| compound | system | method | remark | net Ni growth per cycle (200 °C) [atoms/nm²] | net Si growth per cycle (200 °C) [atoms/nm²] | net Ni growth per cycle (300 °C) [atoms/nm²] | net Si growth per cycle (300 °C) [atoms/nm²] |
|---|---|---|---|---|---|---|---|
| thermal ALD of NiSi on Ni/Si-terminated NiSi(111) from Ni(iPr-amd)2, then SiCl4, then H2 | doses: 10 Pa for 2 s then 100 Pa for 10 s then 100 Pa for 10 s, with 5 s purges, iPr-amd: N,N'-diisopropylacetamidinate | a mean-field microkinetic model on r2SCAN+rVV10//rev-vdW-DF2 (worse than guessing on published processes) | this model missed its lab check; growth from the precursor alone may be false; the precursor already loosens a ligand as it lands; the model has no sink for the precursor's carbon, so any that stays limits growth; no growth of NiSi, with solid C favoured; that may be false, as this functional puts deposition too far uphill | 0.00 | 0.00 | 0.00 | 0.00 |